Calculated properties

According to LDA against the same mixture, intermetallic NbNi5Ga4 (No. 194) (compare: mixture) has a formation energy with respect to competing phases (LDA) of 19 meV atom⁻¹.
According to LDA against the same mixture, the zirconium vanadium hydride ZrV2H3 (No. 166) (compare: mixture) has a formation energy with respect to competing phases (LDA) of 70 meV atom⁻¹.
According to LDA against the same mixture, Th3C2As (No. 164) (compare: mixture) has a formation energy with respect to competing phases (LDA) of 11 meV atom⁻¹.
At the LDA against the same mixture level, V2B3 (Cmcm) (compare: mixture) shows a formation energy with respect to competing phases (LDA) of -4 meV atom⁻¹.
According to LDA against the same mixture, intermetallic SrPd2Ga2 (No. 139) (compare: mixture) has a formation energy with respect to competing phases (LDA) of 38 meV atom⁻¹.
At the LDA against the same mixture level, K2TaSbO6 (No. 225) (compare: mixture) shows a formation energy with respect to competing phases (LDA) of -1 meV atom⁻¹.
According to LDA against the same mixture, the strontium copper oxide SrCu2O2 (No. 141) (compare: mixture) has a formation energy with respect to competing phases (LDA) of 29 meV atom⁻¹.
At the LDA against the same mixture level, Zr5Sb4 (P63/mcm) (compare: mixture) shows a formation energy with respect to competing phases (LDA) of 38 meV atom⁻¹.
According to LDA against the same mixture, the thorium carbide ThC4 (No. 12) (compare: mixture) has a formation energy with respect to competing phases (LDA) of 21 meV atom⁻¹.
At the LDA against the same mixture level, intermetallic Mg2PdIn2 (No. 123) (compare: mixture) shows a formation energy with respect to competing phases (LDA) of 30 meV atom⁻¹.
At the LDA against the same mixture level, intermetallic Pd3ZnIn2 (No. 164) (compare: mixture) shows a formation energy with respect to competing phases (LDA) of 30 meV atom⁻¹.